In experiments on CrBr3 (R-3), the saturation moment per atom is 0.75 μB (extrapolated to 0 K). Calculations on CrBr3 in R-3 with r2SCAN+rVV10 yield a net magnetization of 0.75 μB per atom. With r2SCAN, we obtain for aluminum in an interstitial position in C4 Ti2 V3 in C2/m (remark: with one C atom pushed out of its site) an insertion voltage for a single Al atom of -1.53 V and a relaxation volume Ω$_{rel}$ of an interstitial aluminum atom of 16.2 Å3. With HSE06 with spin-orbit coupling where it matters, at 300 K, we obtain for Ba1 Ge2 P2 in P4$_2$mc a valence-band DOS effective mass m$_d$* from HSE06 of 0.33 m_0. Calculations on AcIr6Si4 in P-6m2 with r2SCAN yield a B$_0$ of 243 GPa. With r2SCAN+rVV10, we obtain for Tl3TaSe2S2 in Fmm2 a calculated density of 7.17 g cm⁻³, a formation energy with respect to competing phases of -1 meV/atom and a crystal binding energy relative to isolated atoms of 4.08 eV per atom. Calculations on a neutral N vacancy in GaZr4N3 in P63/mmc (N-rich) with r2SCAN yield a ΔE$_f$ of 3.75 eV. Calculations on La1 O1 Sn1(102) surface in P4/nmm with r2SCAN yield a r2SCAN energy change on adsorption of NH$_3$ without dissociation of -0.86 eV. Calculations on ordered Hg$_{0.2}$Cd$_{0.8}$Te in I$\bar{4}$ with r2SCAN yield a formation enthalpy of -0.49 eV per atom. With an optimally tuned hybrid (PBE-based), we obtain for LiNbO3-type ZnSnO$_3$ in R3c a tuned amount of Fock exchange in the short range of 24.5 % and a Wannier function spread (tuning orbital) of 0.97 Å². With r2SCAN+rVV10, we obtain for Ge5Te4Se in Imm2 a net magnetization of 0.00 μB per atom. Calculations on Hf2 N3 Y1 in P$\bar{3}$m1 with r2SCAN yield a G of 159 GPa and a Young's modulus of 390 GPa. Calculations on Cu2CdSiSe4 in Pmn21 with r2SCAN yield a net magnetization of 0.00 μB per atom. Calculations on antimony-site zirconium in In1 Sb1 Se3 in Pnma with the study of a defect in HSE06 (with r2SCAN's lattice and size correction) yield a HSE06 donor charge transition level below the conduction band minimum of 0.02 eV and a HSE06 energy separation between the deepest defect level and the nearest band edge of 0.02 eV. Experiment gives MnMoO4 (α, C2/m) a density of 4.178 g/cm³ (from lattice constants). Calculations on wolframite-type MnMoO$_4$ in P2/c with r2SCAN+rVV10 yield a calculated density of 5.39 g cm⁻³, a formation energy with respect to competing phases of -74 meV/atom and a crystal binding energy relative to isolated atoms of 5.68 eV per atom. Calculations on aluminum-site iron in alpha-Al$_2$O$_3$ in R$\bar{3}$c with the study of a defect (r2SCAN, against HSE06's band edges) yield a defect formation energy for a midgap Fermi level, minimized over the allowed atomic chemical potentials of 0.70 eV. With r2SCAN, we obtain for Sb16 Si9 Zn7 in P$\bar{4}$ a B$_0$ of 53 GPa. Calculations on Ga1 Rh1 Y1 in Pnma with r2SCAN yield a net magnetization of 0.00 μB per atom. Calculations on ordered NdTe$_{0.2}$Se$_{0.8}$ in C2/m with r2SCAN+rVV10 yield a B$_0$ of 77 GPa. With r2SCAN, we obtain for Na2GeS3 in P21/c a B$_0$ of 21 GPa. With r2SCAN, we obtain for Al3 Pt1 Zr2 in R$\bar{3}$m a net magnetization of 0.00 μB per atom. Calculations on zirconium-site chromium in N2 O1 Zr2 in C2/m with the study of a defect (r2SCAN, against HSE06's band edges) yield a defect formation energy for a midgap Fermi level, minimized over the allowed atomic chemical potentials of 1.47 eV. With r2SCAN, we obtain for Er1 Ge6 Rh4 in I$\bar{4}$2m a volume per atom of 17.4 Å^3/atom. With r2SCAN, we obtain for In5 Ru1 Y1 in P4/mmm a mean E$_{vac}$ for a set of vacancies of 1.17 eV. With r2SCAN, we obtain for Mg2 O1 S1 in Pmmn a volume per atom of 13.9 Å^3/atom.